The point defect F_P in zinc-blende boron phosphide (F-43m) (charge-neutral defect, F displaced from the lattice site after relaxation) was studied in r²SCAN, where its off-centre shift of fluorine relative to the lattice site equals 0.59 Å.

Within HSE06, Ga vacancy near the pseudomorphic Al0.5Ga0.5N/GaN(0001) interface (6.0 Å inside Al0.5Ga0.5N, measured from interface 2 with the N-polar (000-1) face of GaN, bonded to 4 N) (remark: one site in one model) is found to have a spin-only total magnetic moment of the supercell, charge state -2 of 1 μ_B, a minimum nitrogen–nitrogen separation across the vacancy in the -2 charge state of 3.54 Å and a largest atomic Hirshfeld spin population, on N, charge state -2 of 0.73 μ_B.

Within DD-PBE0 on HSE06 geometries, the Vac_In–Mg_In complex in c-indium oxide (charge 0, spin 1, on the In site with 6 O at a mean 2.18 Å and the In site with 6 O at a mean 2.19 Å, about C1 symmetry) is found to have a spin population summed over all In atoms of 0.00 electrons, a spin population summed over all Mg atoms of 0.00 electrons and a spin population summed over all O atoms of 2.00 electrons.

the gas-phase dissociative ionization e⁻ + RhCp(CO)2 → Rh(CO)2 + Cp⁺ + 2 e⁻ was studied in r2SCAN-D4//ωB97X-D3(BJ) (remark: not checked against measurements), where its thermochemical threshold at 0 K equals 11.92 eV.

the gas-phase reaction ReH(CO)5 → ReH(CO)4 + CO was studied in a collision-limit estimate on CCSD(T)//PBE0-D3(BJ) (remark: not checked against measurements), where its log₁₀ of the upper-bound high-pressure-limit rate coefficient in s⁻¹ at 200 °C equals -2.4, its log₁₀ of the upper-bound high-pressure-limit rate coefficient in s⁻¹ at 300 °C equals 1.3 and its log₁₀ of the upper-bound high-pressure-limit rate coefficient in s⁻¹ at 400 °C equals 3.9.

nickel disilicide (NiSi2) (Fm-3m) was studied in r2SCAN + defect scattering theory (remark: not checked against measurements; this defect holds the excess only below a site fraction of about 8e-03 at 400 °C; the real crystal may never be dilute in its defects), where its off-stoichiometry residual resistivity coefficient per at.% Ni excess, for Ni-rich material with V_Si vacancies at low defect concentration equals 43.5 μΩ-cm.

Within RPBE//rev-vdW-DF2, H loss from SiH3CH3* to give SiH2CH3* and H* on the Si-terminated (112) facet of tetragonal-phase MoSi2 already carrying 14.5 F adatoms per nm² (in-plane cell area 1.24 nm²) (remark: the layer has a lower arrangement that the search missed; the surface itself rearranges; the layer rearranges into a higher form than its reference, and a lower one may exist; may include a further rebuilding of the surface; it binds differently on the clean surface) is found to have a change in apparent activation energy relative to the clean surface, both measured from the gas phase of 0.98 eV.

Within PBEsol + Boltzmann transport with a constant mean free path, CaCu5-type Cu5La (r2SCAN-optimized geometry) (remark: not checked against measurements) is found to have an orbital contribution to the transverse MR ratio (3-axis avg., B·λ = 100 T·nm) of 2.3 %, an orbital contribution to the transverse MR ratio (3-axis avg., B·λ = 1000 T·nm) of 55 %, a relative resistivity change from orbital motion in a longitudinal magnetic field, averaged over three axes at Bℓ = 100 T nm of 1.0 % and a relative resistivity change from orbital motion in a longitudinal magnetic field, averaged over three axes at Bℓ = 1000 T nm of 17 %.

Zn/Ti co-substituted wurtzite AlN with cation-site fractions of 8.33% Zn and 8.33% Ti ((0001) epitaxial film, +2% biaxial strain, alloy modeled by one Al40Zn4Ti4N48 SQS) was studied in r²SCAN (remark: the same calculation in r2SCAN+rVV10 missed its lab check), where its electromechanical coupling coefficient k_t² equals 13.5 %.

P occupying an interfacial Si site in the coincidence-matched Si-terminated CoSi2(111)/Ru(0001) heterostructure (substituting on the most compressed Si site, one solute atom per 0.86 nm², matched at 7:13 surface cells, rotated by 5.2°, Ru strained by 2% and 2%) was studied in r²SCAN (remark: not checked against measurements; an idealized interface, with no sites tried inside the Ru), where its impurity segregation energy with respect to a substitutional lattice site in bulk CoSi2 (negative if bound) equals -0.12 eV.

An O atom (bonded to 2 In, 1 Ga and 1 Zn at 2.00 to 2.29 Å) in amorphous InGaZnO4 (defect-free, quenched sample 2) was studied in HSE06 on r2SCAN geometries (remark: such values missed their lab check; a learned potential made the glass), where its electric quadrupole coupling constant C_Q of the O-17 nucleus equals 2.34 MHz.

Within r2SCAN-D4//ωB97X-D3(BJ), the gas-phase dissociative ionization e⁻ + MoCp2(OH)2 → MoCp2(OH) + OH⁺ + 2 e⁻ (remark: not checked against measurements) is found to have a thermochemical threshold at 0 K of 16.04 eV.